zincblende Si0.5Ge0.5, Pt(Si) center, an ordered alloy, charge +1, spin 1/2, about C3v symmetry, nucleus: Ge with 4 Si at 2.40 to 2.41 Å, 6.12 Å from the atom with the most spin, mean of 3 alike by HSE06 (remark: sensitive to the k-mesh) => spin density integrated over the atom's Voronoi cell 0.015 electrons, Ns↑ − Ns↓ in the atom's PAW sphere 0.001 electrons, p-orbital spin population in the atom's PAW sphere 0.008 electrons, d-projected spin magnetization within the atom's PAW sphere 0.001 electrons
Br substituted for one Ti atom 4.2 Å below the TiN(100) surface by rev-vdW-DF2 (remark: this method missed its lab check on pure metals) => substitution energy of Br for Ti (Br referenced to gas-phase HBr minus ½ H2, Ti to solid Ti) 9.84 eV
elementary step CH3CH(CH3)OH* → CH3C(CH3)OH* + H* on PF3-covered Rh(111) with 3.0 preadsorbed PF3 per nm², 1.01 nm² cell by rev-vdW-DF2 => TS C···H distance (bond cleavage) 1.53 Å, TS imaginary mode frequency with a frozen slab (absolute value) 838 cm-1, total net Bader charge of the adsorbed species in the TS geometry 0.15 e, zero-point energy correction to the forward activation energy -0.17 eV
aqueous cleavage of the Si-H bond of Si(OSiH3)(SiH3)2-H (a cluster model of silicon's native oxide) by acid hydrolysis with H3O⁺, 3 further explicit waters, etchant at 1 mol/L, direct path with no adduct by r²SCAN-D4/SMD//B3LYP-D4 (remark: this method missed its lab check; a structure keeps a stray imaginary mode; probably too high, as the hydronium must stay beside the bond) => transition-state Gibbs energy with respect to the separated reactants at 25 °C (Si-O bond forming, Si-H bond breaking, 3 hydrogen transfers) 111.7 kJ/mol
amorphous indium gallium zinc oxide with an atomic ratio of In:Ga:Zn = 3:1:1, O atom (bonded to 3 In and 1 Ga at 1.89 to 2.29 Å), defect-free, quenched sample 6 by HSE06 on r²SCAN geometries (remark: such values missed their lab check; a learned potential made the glass; the sign means little, as η is near 1) => ¹⁷O C_Q -2.33 MHz
added oxygen atom in amorphous Ta50N32O18, mean over cells, without zero-point energy by r2SCAN (remark: not checked against measurements; the glass itself settled at a site, which makes this unsure; a most stable site has a host atom moved to another place, and a lower one may have been missed; the chain of hops may not join up in DFT; exchange with the host's own atoms wasn't searched, and may be easier; for H in metallic glasses such barriers are mostly above the measured ones; a learned potential made the glass) => activation energy of the diffusion coefficient 2.47 eV
purple gold (AuAl2) (space group Fm-3m, #225), ruthenium diffusion via vacancies, on Al's site, paired with a vacancy of Al by RPBE on r²SCAN geometries (remark: not checked against measurements) => Eb(solute–vacancy), with Eb > 0 for attraction 1.68 eV
HF-treated amorphous HfO2 with 0.8 HF/nm² adsorbed on a surface that started with 6.7 OH/nm², reaction HF(g) → HF(surface, split or whole), 1.20 nm² cell by HSE06//r²SCAN+rVV10 (remark: not checked against measurements; a rebuilt layer, which a real surface needn't reach; one patch of a glass that a learned potential made) => integral reaction energy at this coverage, averaged from zero coverage -1.15 eV
low-cristobalite SiO2 (101) facet terminated by single silanols at 4.9/nm², C atom (in C8H17CoN2; bonded to 3 H and C; C-C 1.50 Å) of the adsorbed product of the step O-H* + Co(iPr-amd)2 → O-Co(iPr-amd)* + HiPr-amd (iPr-amd = N,N'-diisopropylacetamidinato), coverage 0.61 per nm² by HSE06 ΔSCF on r²SCAN+rVV10 geometries (remark: its lab check passed, but had no case like this; the product may have lower forms) => BE(C 1s) relative to E_vac of the surface prior to adsorption (single-line experimental calibration) 290.98 eV
amorphous indium gallium zinc oxide with an atomic ratio of In:Ga:Zn = 1:3:6, O atom (of a hydroxyl; neighbours Zn at 1.97 Å (which has 4 O), Zn at 2.10 Å (3 O), Zn at 2.12 Å (4 O); H at 0.973 Å; 0.97 Å from the defect) at interstitial H (charge -1; as a hydroxyl; nearest metals Zn at 2.6 Å, Zn at 2.7 Å, Zn at 2.9 Å, Ga at 3.0 Å and In at 3.2 Å) by r2SCAN (remark: such values missed their lab check; a learned potential made the glass; it may ionize in a larger cell; metals trap two of the electrons, and in HSE06 such forms are almost never as stable as charge +1) => ¹⁷O C_Q -6.91 MHz, EFG asymmetry parameter η 0.50
wolfram (W) (space group Im-3m, #229), C atom adsorption on the (110) surface, unreconstructed, with the step along [1-11], on the vicinal (5 4 -1) surface with terraces 11.6 Å wide, one C per 8.2 Å of step, with C at the step, bonded to 1 W of the step's edge and 2 W of the terrace by PBEsol => height relative to the unrelaxed step edge 0.99 Å, lateral distance from the unrelaxed step edge (positive towards the lower terrace) -1.34 Å, d_min(C-W) 1.99 Å
α-beryllia, Nb(Be) center by DD-RSH-CAM (remark: less sure for a partly filled d or f shell; a charge may not be stable; the host's gap may be too wide) => ε(2−/−) − Ev 9.81 eV, Ec − ε(2−/−) 1.86 eV, ε(3−/2−) − Ev 9.97 eV, Ec − ε(3−/2−) 1.70 eV
short-circuited W(110)/Pca2_1-ZrO2(001)/W(110) heterostructure, 8 cation planes thick, bcc W strained to fit the film, abrupt single-domain model, polarization counted from cubic fluorite, with 1/2 O removed and 1/2 N added for each outermost cation at its top interface, at the bottom electrode by TASK on r²SCAN+rVV10 geometries (remark: the same calculation in r2SCAN+rVV10 missed its lab check; includes any change in the interface's bonding) => change in electron Schottky barrier height on polarization reversal (P away from minus toward the electrode) -0.40 eV
diffusion of the interstitial O along the coincidence interface of Al3Sc(111) with Ti(0001), matched at 1:4 surface cells, rotated by 0°, Ti strained by -1.6% and -1.6% by RPBE (remark: the same calculation in r2SCAN missed its lab check; an idealized interface; the defect probably lies lower away from the interface) => migration barrier along [10-1] 1.02 eV, migration barrier along [-12-1] 1.02 eV, lowest-direction migration energy relative to bulk 0.50 eV, migration barrier in the easiest direction minus the bulk's, plus the segregation energy -0.92 eV
antimonselite (antimony(III) selenide), Pd(i) center by DD-RSH-CAM (remark: a lower state may be missing; less sure for a partly filled d or f shell; a charge may not be stable; this method missed its lab check) => ε(2+/4+) − Ev 0.09 eV, Ec − ε(2+/4+) 1.28 eV
amorphous InZnO_x (In/Zn = 5/1), O atom (bonded to 2 In and 2 Zn; 3.02 Å from the defect) at interstitial H (charge -1; as H on metal; nearest metals In at 1.8 Å, In at 1.9 Å, In at 2.1 Å, Zn at 3.1 Å and In at 3.4 Å) by LAK on r²SCAN geometries (remark: such values missed their lab check; a learned potential made the glass; the structure isn't a minimum in HSE06; usually not the lowest form at this charge) => ¹⁷O C_Q -1.91 MHz
CH2NH2* → CH2* + NH2* on Al-terminated Ni2Al3(10-11) by harmonic transition-state theory on RPBE//rev-vdW-DF2 => log10(kf/s⁻¹) at 200 °C 1.0, log10(kf/s⁻¹) at 300 °C 3.4, log10(kf/s⁻¹) at 400 °C 5.0, log10 of the reverse rate constant in s⁻¹ at 300 °C, per site at unit coverages -7.9
the reaction CH3C(CH2)O* → CH3C(CH)O* + H* on Pt(111) by optB88-vdW//rev-vdW-DF2 (remark: the same calculation in rev-vdW-DF2 missed its lab check) => activation energy (Ea) relative to the adsorbed reactant state 0.67 eV
amorphous InGaO_x (In/Ga = 1/2), O atom (bonded to 1 In and 2 Ga; to 1 In and 1 Ga without the defect; 2.64 Å from the defect) at interstitial H (charge -1; as H on metal; nearest metals Ga at 1.5 Å, Ga at 2.5 Å, Ga at 3.0 Å, Ga at 3.1 Å and Ga at 3.3 Å) by HSE06 on r²SCAN geometries (remark: such values missed their lab check; a learned potential made the glass; usually not the lowest form at this charge) => ¹⁷O C_Q 5.72 MHz
NiCp(NO) adsorbed on Al/Ni-terminated NiAl(110) precovered with 22.4 Ni per nm², 0.94 nm² cell by rev-vdW-DF2 (remark: this method missed its lab check on clean surfaces; the surface itself rearranges; the layer rearranges into a higher form than its reference, and a lower one may exist; an adsorbed state may be short-lived) => adsorption energy (negative values indicate binding) -3.51 eV
(Mg, Mo) co-doped layered hexagonal AlN with 37.5% Mg and 12.5% Mo on the cation sites, layers held flat, stress-free, one quasi-random Al24Mg18Mo6N48 cell by r²SCAN+rVV10 => effective coordination number of nitrogen 4.3, mean bond distance of N to its bonded neighbours 1.988 Å
low-density amorphous InGaZnO4 (5.24 g/cm³), Ga atom (bonded to 4 O; 2.78 Å from the defect) at an O vacancy with one H 2.5 Å away (charge -1; as H on metal; the missing O was bonded to 2 In and 2 Zn; the metals nearest to the vacant site are In at 1.7 Å, Zn at 1.8 Å, In at 2.1 Å, Zn at 2.3 Å and Ga at 3.4 Å) by HSE06 on r²SCAN geometries (remark: such values missed their lab check; a learned potential made the glass; it may ionize in a larger cell; metals trap two of the electrons, and in HSE06 such forms are almost never as stable as charge +1) => ⁷¹Ga quadrupolar coupling constant C_Q 26.5 MHz
rutile TiO2 supercell (16 formula units) with 2 Al and 1 Mo substituting for Ti atoms, lowest arrangement found, stress-free, space group Cm by r²SCAN+rVV10 (remark: not checked against measurements) => O-projected weight of the valence band edge 0.98, Ti contribution to the conduction band minimum 0.43, Mo contribution to the conduction band minimum 0.41, O contribution to the conduction band minimum 0.16
Pca2_1 ZrO2 (001) slab in vacuum (6 cation layers), polar axis c, with 2 NH3 taken up on each face per 27 Å² cell, faces named by its polarization as cut by r²SCAN+rVV10 (remark: not checked against measurements; the film left that phase as it relaxed, and what it became depends on the search; sensitive to the arrangement of H) => vacuum level step across the film (positive-polarization side minus negative-polarization side) 0.00 eV
Si–O bond cleavage in Si(OH)2F-OSiH3 (a cluster model of SiO2) by OH⁻ in aqueous solution, 6 further explicit waters, etchant at 1 mol/L, associative path by ωB97M-V/SMD//B3LYP-D4 (remark: this method missed its lab check) => largest free energy barrier at 25 °C measured from the reactants or any preceding minimum 58.7 kJ/mol, log10 k (Eyring, per bond, k in s⁻¹, 25 °C, 1 M etchant) 2.5, common logarithm of the per-bond second-order rate constant k2 in L mol⁻¹ s⁻¹ (Eyring theory, 25 °C, infinite dilution) 8.4
HF* dissociation to F* + H* on F-precovered (17.7 nm⁻²) Si-terminated Mo3Si(110), 1.35 nm² cell by harmonic transition-state theory on optB88-vdW//rev-vdW-DF2 (remark: the same calculation in rev-vdW-DF2 missed its lab check on clean surfaces' barriers; the surface itself rearranges; the layer rearranges into a higher form than its reference, and a lower one may exist; the barrier may be too high, as the path starts above the reactants' lowest state) => log10 of the reverse rate constant in s⁻¹ at 300 °C, per site at unit coverages -2.1
trinickel silicide (Ni3Si) (space group Pm-3m, #221), iron diffusion via vacancies, on Ni's site, paired with a vacancy of Ni by RPBE on r²SCAN geometries (remark: the same calculation in r2SCAN missed its lab check; an upper bound) => Q at fixed vacancy concentration 0.90 eV
hydroxylated α-Al2O3(0001) slab bearing 15.3 bridging OH per square nanometer of surface, band of the symmetric C-H stretch of CH3 bonded to C (2 modes per cell) at the reacting site after the step Ru(dmbd)(CO)3 → Ru(dmbd)(CO)2* + CO (dmbd = 2,3-dimethylbutadiene), 1.4 nm² cell by rev-vdW-DF2 (remark: the product may have lower forms) => average bond length for the stretching mode 1.103 Å
rhombohedral barium titanium oxide, Bi(Ba) center by HSE06 => ZPL (h⁺ capture at q = 0) 3.37 eV, relaxation energy for hole capture in charge state 0 0.91 eV, mean phonon energy ħω for hole capture at q = 0 83 meV, S (Huang–Rhys, lower bound) for h⁺ capture at q = 0 10.9, classical NMP hole-capture barrier (initial charge state 0) 1.68 eV, emission maximum assuming radiative hole capture by a center of charge 0 2.47 eV
reaction (CH3)2NNH2* → N(CH3)2* + NH2* on Ru(0001) precovered with 2.9 tmm per nm², 1.02 nm² cell, tmm: trimethylenemethane by optB88-vdW//rev-vdW-DF2 (remark: the same calculation in rev-vdW-DF2 missed its lab check on clean surfaces' barriers; any barrier to entering the layer is left out) => apparent activation energy relative to the gas-phase reactant -0.06 eV
w-aluminium nitride, Si(Al)–Hf(Al) complex, charge +1, spin 1/2, about C1 symmetry, nucleus: Hf with 5 N at 2.02 to 2.76 Å, part of the defect and with the most spin by r²SCAN on HSE06 geometries (remark: sensitive to the k-mesh) => spin density integrated over the atom's Voronoi cell 0.466 electrons
AlH(CH3)2* dissociation to AlH(CH3)* and CH3* on the Al-terminated Al3Ti(110) surface at a precoverage of 10.0 Cl nm⁻², 1.4 nm² cell by RPBE//rev-vdW-DF2 (remark: the surface itself rearranges; the layer rearranges into a lower form than its reference; an adsorbed state may be short-lived; the layer has a lower arrangement that the search missed; may include a further rebuilding of the surface; only an estimate, as no saddle converged) => reverse activation energy relative to the separately adsorbed products 0.40 eV